NaCuO2 [C2/m] by r2SCAN+rVV10 -> net magnetic moment 0.00 μB/atom
ordered Cs0.75Rb0.25Au [Pm-3m, cubic] by DFT (PBE) -> net magnetic moment 0.00 μB/atom
LaHfIr [P4/nmm] by DFT (PBE) -> net magnetic moment 0.00 μB/atom
KMg2Au3 [P6/mmm, hexagonal] by r2SCAN meta-GGA -> net magnetic moment 0.00 μB/atom
Zr2Rh [Fd-3m, cubic] by r2SCAN meta-GGA -> net magnetic moment 0.00 μB/atom
Re2BeSi3 [P4mm, tetragonal] by r2SCAN meta-GGA -> net magnetic moment 0.00 μB/atom
NaOCN [Pnma] by DFT (PBE) -> net magnetic moment 0.00 μB/atom
NaBeP [P-6m2, hexagonal] by HSEsol -> net magnetic moment 0.00 μB/atom
ZrPtGa [Pnma, orthorhombic] by DFT (PBE) -> net magnetic moment 0.00 μB/atom
Zr3Al [Pm-3m] by r2SCAN meta-GGA -> net magnetic moment 0.00 μB/atom
Yb2NiSi [R3m, rhombohedral] by DFT (PBE) -> net magnetic moment 0.00 μB/atom
Cs2Ti2O5 [Fdd2, orthorhombic] by r2SCAN+U -> net magnetic moment 0.00 μB/atom
NiSnO2(OH)2 [P21, monoclinic] by r2SCAN+rVV10 -> net magnetic moment 0.00 μB/atom
Tl2PdBr4 [Pmma, orthorhombic] by r2SCAN+rVV10 -> net magnetic moment 0.00 μB/atom
MgF2 [I4/mmm, tetragonal] by HSE06 hybrid DFT -> net magnetic moment 0.00 μB/atom
AgMn2FeSe4 [I-4, tetragonal] by r2SCAN meta-GGA -> net magnetic moment 0.62 μB/atom
V2W3SiC4 [P-6m2] by DFT (PBE) -> net magnetic moment 0.00 μB/atom
VCl4 [P2/c, monoclinic] by r2SCAN+rVV10 (remark: the magnetic order is undecided) -> net magnetic moment 0.20 μB/atom
ZrSi2N4 [Imma, orthorhombic] by DFT (PBE) -> net magnetic moment 0.00 μB/atom
Ca3AuTl [I4mm, tetragonal] by r2SCAN meta-GGA -> net magnetic moment 0.00 μB/atom
CrVMoO6 [P42nm, tetragonal] by r2SCAN meta-GGA (remark: the magnetic order is undecided) -> net magnetic moment 0.56 μB/atom
YOs2 [Fd-3m, cubic] by r2SCAN meta-GGA -> net magnetic moment 0.00 μB/atom
BaPb6Ti7O21 [P4mm, tetragonal] by r2SCAN+rVV10 -> net magnetic moment 0.00 μB/atom
ScW3Re2B4 [P42/mmc, tetragonal] by r2SCAN meta-GGA -> net magnetic moment 0.00 μB/atom